First-principles data

Crystal	System	Method	Remark	Result
am-HfO$_2$ with a surface OH concentration of 6.7 per nm²	S atom (in a molecule with no bond to the surface; bonded to 3 O and C) of intact adsorbed MeSO3H, at a coverage of 0.84/nm²	r2SCAN ΔSCF on r2SCAN+rVV10 geometries	not checked against measurements; one small patch, and a learned potential made the glass; at best metastable, as a reacted form is lower	S 2p3/2 core-level shift (CLS) referenced to S with 3 O and one C as bonded neighbors in the free methanesulfonic acid molecule -1.58 eV; initial-state part of the S 2p3/2 shift (relative to S bonded to 3 O and C in gaseous MeSO3H) -0.33 eV; final-state (screening) part of the S 2p3/2 shift (relative to S bonded to 3 O and C in gaseous MeSO3H) -1.25 eV
bare Co(0001) slab	S atom (in F2S; bonded to 2 F, and to 3 Co of the surface) of reacted SF4 (split into F2S (on Co) and 2 × F (on Co)), at a coverage of 1.19/nm²	r2SCAN ΔSCF on r2SCAN+rVV10 geometries	not checked against measurements; other products may be lower	S 2p3/2 BE shift from S with 4 bonded F neighbors in SF$_4$ vapor (WF of the adsorbate-free surface added) -7.83 eV; S 2p3/2 binding-energy shift excluding final-state relaxation, with the pre-adsorption surface work function added (reference: S bonded to 4 F in gas-phase SF$_4$) -2.98 eV; final-state (FS) term of the S 2p3/2 CLS (ref. S bound to 4 F in SF$_4$ gas, adsorbate-free surface WF added) -4.85 eV